First-principles data

* antipolar orthorhombic (Pbca) ZrO2 with Ce on 6.25% of the cation sites, with the dopants filling adjacent cation planes in turn, normal to the polar phase's c axis, unstrained Zr30Ce2O64 supercell: DFT-LDA (remark: not checked against measurements) E − E_Pca2_1 -10.4 meV per formula unit
* P42/nmc Hf0.5Zr0.5O2 containing 12.5 cation% Nb and compensating cation vacancies on 3.12% of the cation sites, σ = 0, single SQS configuration, Zr14Hf13Nb4O64: r²SCAN (remark: the same calculation in r2SCAN+rVV10 missed its lab check; the tetragonal cell is distorted, and is tetragonal only on average) E − E_Pca2_1 32.0 meV per formula unit
* non-polar orthorhombic (Pbcn) HfO2 with Ga on 12.5% of the cation sites and Nb on 12.5% of the cation sites, stress-free, one quasi-random Hf24Ga4Nb4O64 cell: r2SCAN+rVV10 (remark: not checked against measurements) E − E_Pca2_1 4.9 meV per formula unit
* O-deficient Al-doped monoclinic Hf0.5Zr0.5O2 (P21/c), 6.25% of cations replaced by Al, 1.56% of O sites vacant to balance the dopant and 1.56% more vacant and uncompensated, σ = 0, single SQS configuration, Hf15Zr15Al2O62: r2SCAN+rVV10 (remark: not checked against measurements) E − E_Pca2_1 -13.5 meV per formula unit
* monoclinic (P21/c) HfO2 with Si on 6.25% of the cation sites, the dopants successively filling adjacent cation planes perpendicular to the polar phase's b axis, unstrained Hf30Si2O64 supercell: DFT-LDA (remark: not checked against measurements) E − E_Pca2_1 -46.3 meV per formula unit
* monoclinic (P21/c) ZrO2 with La on 3.12% of cation sites and F on 1.56% of anion sites, σ = 0, single SQS configuration, Zr31LaO63F: r²SCAN (remark: not checked against measurements) E − E_Pca2_1 -42.5 meV per formula unit
* antipolar orthorhombic (Pbca) HfO2 with La on 12.5% of the cation sites, Ti on 6.25% of the cation sites and compensating vacancies on 3.12% of the O sites, stress-free, one quasi-random Hf26La4Ti2O62 cell: r2SCAN+rVV10 (remark: not checked against measurements; the polar phase is strongly distorted) E − E_Pca2_1 -11.5 meV per formula unit
* sub-stoichiometric tetragonal HfO2 (P42/nmc) with 1.56% uncompensated vacancies on O sites, unstrained Hf32O63 supercell: DFT-LDA (remark: the same calculation in r2SCAN+rVV10 missed its lab check) E − E_Pca2_1 65.8 meV per formula unit
* Al,Ta co-doped antipolar orthorhombic Pbca ZrO2 with 3.12% Al and 3.12% Ta on the cation sites, σ = 0, single SQS configuration, Zr30AlTaO64: GGA-PBEsol (remark: not checked against measurements) E − E_Pca2_1 -6.0 meV per formula unit
* antipolar orthorhombic (Pbca) HfO2 with Ta on 3.12% of the cation sites and N on 1.56% of the anion sites, stress-free, one quasi-random Hf31TaO63N cell: GGA-PBEsol (remark: not checked against measurements) E − E_Pca2_1 -15.9 meV per formula unit
* In,Ta co-doped antipolar orthorhombic Pbca Hf0.5Zr0.5O2 with 12.5% In and 12.5% Ta on the cation sites, σ = 0, single SQS configuration, Hf12Zr12In4Ta4O64: DFT-LDA (remark: not checked against measurements) E − E_Pca2_1 -15.4 meV per formula unit
* Pb-doped, O-deficient tetragonal HfO2 (P42/nmc) with Pb on 9.38% of cation sites and compensating vacancies on 4.69% of O sites, σ = 0, single SQS configuration, Hf29Pb3O61: DFT-LDA (remark: the same calculation in r2SCAN+rVV10 missed its lab check; the tetragonal cell is distorted, and is tetragonal only on average) E − E_Pca2_1 -23.0 meV per formula unit
* Co-doped antipolar orthorhombic Pbca Hf0.5Zr0.5O2 with 3.12% Co on the cation sites and 1.56% charge-compensating O vacancies on the O sites, σ = 0, single SQS configuration, Zr16Hf15CoO63: DFT-LDA (remark: not checked against measurements) E − E_Pca2_1 -12.9 meV per formula unit
* tetragonal (P42/nmc) ZrO2 with N on 6.25% of the anion sites and compensating vacancies on 3.12% of the O sites, stress-free, Zr32O58N4 cell: r2SCAN+rVV10 (remark: this method missed its lab check; the polar phase is strongly distorted; a more distorted form of the stress-free polar phase is lower) E − E_Pca2_1 -23.5 meV per formula unit
* non-polar orthorhombic (Pbcn) Hf0.5Zr0.5O2 with Sc on 12.5% of the cation sites and Ta on 12.5% of the cation sites, stress-free, one quasi-random Hf12Zr12Sc4Ta4O64 cell: r²SCAN (remark: not checked against measurements) E − E_Pca2_1 10.6 meV per formula unit
* Ca-doped, O-deficient tetragonal Hf0.5Zr0.5O2 (P42/nmc) with Ca on 9.38% of cation sites and compensating vacancies on 4.69% of O sites, σ = 0, single SQS configuration, Zr15Hf14Ca3O61: r²SCAN (remark: the same calculation in r2SCAN+rVV10 missed its lab check; a more distorted form of the stress-free polar phase is lower; the tetragonal cell is distorted, and is tetragonal only on average; nearer to cubic than to tetragonal) E − E_Pca2_1 -75.8 meV per formula unit
* Ce-doped t-HfO2 (P42/nmc) at 12.5% of cation sites, with dopants filling successive neighbouring cation planes perpendicular to the polar-phase c axis, unstrained Hf28Ce4O64 supercell: r2SCAN+rVV10 (remark: this method missed its lab check; the tetragonal cell is distorted, and is tetragonal only on average) E − E_Pca2_1 36.1 meV per formula unit
* monoclinic Hf0.5Zr0.5O2, space group P21/c, doped with manganese (3.12% of cation sites) and containing 1.56% compensating oxygen vacancies, σ = 0, single SQS configuration, Zr16Hf15MnO63: r2SCAN+rVV10 (remark: not checked against measurements) E − E_Pca2_1 -37.2 meV per formula unit
* HfO2 (Pbcn, No. 60) with Sn substituting on 6.25% of the cation sites plus uncompensated vacancies on 1.56% of the O sublattice, σ = 0, single SQS configuration, Hf30Sn2O63: DFT-LDA (remark: not checked against measurements) E − E_Pca2_1 109.3 meV per formula unit
* Ga/F co-substituted tetragonal ZrO2 of space group P42/nmc, with Ga on 6.25% of cation sites and F on 3.12% of anion sites, σ = 0, single SQS configuration, Zr30Ga2O62F2: DFT-LDA (remark: the same calculation in r2SCAN+rVV10 missed its lab check) E − E_Pca2_1 -6.7 meV per formula unit
* non-polar Pbcn phase of HfO2 with 3.12% of the cations replaced by Mg and 1.56% of the O sites vacant for charge compensation, σ = 0, single SQS configuration, Hf31MgO63: r²SCAN (remark: not checked against measurements) E − E_Pca2_1 35.4 meV per formula unit
* non-polar orthorhombic (Pbcn) Hf0.5Zr0.5O2 with Gd on 3.12% of the cation sites and F on 1.56% of the anion sites, stress-free, one quasi-random Zr16Hf15GdO63F cell: r2SCAN+rVV10 (remark: not checked against measurements) E − E_Pca2_1 92.0 meV per formula unit
* Pb-doped antipolar orthorhombic Pbca ZrO2 with 6.25% Pb on the cation sites and 3.12% charge-compensating O vacancies on the O sites, σ = 0, single SQS configuration, Zr30Pb2O62: r2SCAN+rVV10 (remark: not checked against measurements) E − E_Pca2_1 -13.8 meV per formula unit
* Co-doped antipolar orthorhombic Pbca ZrO2 with 9.38% Co on the cation sites and 4.69% charge-compensating O vacancies on the O sites, σ = 0, single SQS configuration, Zr29Co3O61: GGA-PBEsol (remark: not checked against measurements; a structure wasn't relaxed in its final electronic state) E − E_Pca2_1 -17.5 meV per formula unit